Computed values

compound & symmetry & method & VRH shear modulus G [GPa] & modulus of elasticity (Hill average) [GPa] & C$_{11}$ [GPa] & C$_{12}$ [GPa] & C$_{13}$ [GPa] & C$_{33}$ [GPa] \\
\hline
hexagonal Sc$_{2}$Hf$_{2}$Al$_{3}$ & No. 191 & PET-MAD-S 1.6 (machine-learned potential) & 61.87 & 147.5 & 174.3 & 33.76 & 41.60 & 137.6 \\